First-principles data

At the r2SCAN+rVV10 level, RbSc3O5 (C2/m) shows an E_form of -3.50 eV atom⁻¹.

According to the study of a defect (r2SCAN+rVV10, against HSE06's band edges), a lithium dopant on a magnesium site in Mg3OsI8 (P6_3mc, no. 186) has a defect formation energy at mid-gap under the most favorable growth conditions of -1.04 eV.

According to DFT (r2SCAN), NaLaTi2O6 (Cmmm, no. 65) has a r2SCAN electronic dielectric constant of 5.68.

At the hybrid DFT (HSE06) level, K2Si2O5 (P2_1/c, no. 14) shows a calculated direct band gap of 6.01 eV.